Simulation summary

hybrid DFT (HSE06) gives the half-Heusler HfIrSb (331) surface (terminated by Sb over Ir, from the bulk band edges) an ionisation energy of 4.60 eV.

DFT (r2SCAN) gives the Ba3 F8 Sr1 (110) surface (I4/mmm, tetragonal) (terminated by BaSrF4 over Ba2F4, from the bulk band edges) an ionisation energy of 7.35 eV.

DFT (r2SCAN) predicts that the Ba4 Er1 O12 Ru3 (010) surface (Cm, monoclinic) (terminated by a half-occupied layer of O over a half-occupied layer of O and Ba4ErRu3O4, from the bulk band edges) (remark: 4f levels left out) has an ionisation energy of 4.84 eV.

hybrid DFT (HSE06) gives the Ba4 O10 Zr3 (100) surface (I4/mmm, tetragonal) (terminated by Ba4 O10 Zr3 over Ba4 O10 Zr3, from the bulk band edges) an ionisation energy of 5.26 eV.

DFT (r2SCAN) predicts that the Na5 O5 V1 (010) surface (Pbcm, orthorhombic) (terminated by O over O and 3 Na, from the bulk band edges) has an ionisation energy of 4.59 eV.

hybrid DFT (HSE06) gives the Cd2 S1 Se1 (102) surface (I-42d, tetragonal) (terminated by Cd2 S1 Se1 over Cd2 S1 Se1, from the bulk band edges) an ionisation energy of 6.45 eV.

DFT (r2SCAN) gives the Al1 Ga3 P4 (210) surface (P-43m, cubic) (terminated by a half-occupied layer of GaAl over 2 P, from the bulk band edges) an ionisation energy of 5.49 eV.

r²SCAN+rVV10 gives the As1 K3 (10-10) surface (P63/mmc, hexagonal) (terminated by a half-occupied layer of K over K2As, from the bulk band edges) an ionisation energy of 2.18 eV.

DFT (r2SCAN) predicts that the Na1 Nb1 O6 Sr3 (01-12) surface (R-3c, rhombohedral) (terminated by a half-occupied layer of NaSr over O, from the bulk band edges) has an ionisation energy of 3.22 eV.

hybrid DFT (HSE06) gives the C2 O6 Sr1 Zn1 (10-14) surface (R-3, rhombohedral) (terminated by O over O and C, from the bulk band edges) an ionisation energy of 7.36 eV.

DFT (r2SCAN) predicts that the Bi2 O21 S6 (001) surface (P-1, triclinic) (terminated by O over O and S, from the bulk band edges) has an ionisation energy of 9.48 eV.

hybrid DFT (HSE06) gives the (011) surface of K3AsS4 (Pnma) (ending in S over KS, from the bulk band edges) an ionisation energy of 5.79 eV.

hybrid DFT (HSE06) gives the Ba2 La1 O6 Ta1 (001) surface (C2/m, monoclinic) (terminated by a half-occupied layer of La over O, from the bulk band edges) an ionisation energy of 3.80 eV.

hybrid DFT (HSE06) gives the Bi1 La3 O7 (011) surface (Cmcm, orthorhombic) (terminated by O over 2 O, from the bulk band edges) an ionisation energy of 6.55 eV.

hybrid DFT (HSE06) gives the (001) surface of Ca3Al2O6 (I4/mmm) (ending in O over Ca, from the bulk band edges) an ionisation energy of 5.14 eV.

hybrid DFT (HSE06) gives the double perovskite Ba2MgUO6 (100) surface (terminated by MgUO4 over Ba2O2, from the bulk band edges) an ionisation energy of 5.51 eV.